Calculated properties

Mg1 O6 Os2 in P4<sub>2</sub>/mnm, No. 136; HSE06; volume: 11 Å³ per atom
Os1 Se6 in P2<sub>1</sub>/c, No. 14; r2SCAN+rVV10; density: 6.48 g/cm³; energy above competing phases: 145 meV/atom; cohesive energy: 3.52 eV/atom; states at Fermi level: 0.04 per eV per atom
La2 O7 Re2 in Fd-3m, No. 227; r²SCAN; bulk modulus: 194 GPa
Ge3 Pd4 Te5 in R3, No. 146; r2SCAN+rVV10; formation energy: -0.3 eV per atom
F12 Li6 Mn4 Te1 in I-43m, No. 217; r2SCAN+U, by a search for non-collinear orders; net moment with spins free to turn: 0.00 μB per formula unit
Mg1 Se3 V2 in P6<sub>3</sub>/mcm, No. 193, gap: HSE06, wavelength: 589, thickness: 500; r2SCAN+rVV10 with independent particles and HSE06's gap, where absorption reaches 1 per μm (remark: by direct transitions alone, 0.08 eV above the indirect gap); photon energy at which absorption reaches 1 per μm: 3.07 eV
As5 Cr3 Eu1 Ti1 in P6<sub>3</sub>/mmc, No. 194; r²SCAN; computed band gap: 0.0 eV
Hf3O4 in P21; r²SCAN; formation energy: -3.2 eV per atom